Calculated properties

When the reaction Cu(acac)2(g) + chd(g) → Cu(s) + Hacac(g) + C6H6(g) + CH3C(CH2)OH(g) + CH2CO(g) (Hacac: acetylacetone (enol), acac: acetylacetonate, chd: 1,3-cyclohexadiene) is calculated with RPBE//rev-vdW-DF2 (remark: this method missed its lab check, putting depositions too far uphill), the electronic reaction energy ΔE_r is 0.11 eV, the free energy of reaction, ΔG_r, at 200 °C and a partial pressure of 1 bar for each gas is -1.60 eV, the free energy of reaction, ΔG_r, at 300 °C and a partial pressure of 1 bar for each gas is -1.92 eV and the free energy of reaction, ΔG_r, at 400 °C and a partial pressure of 1 bar for each gas is -2.23 eV.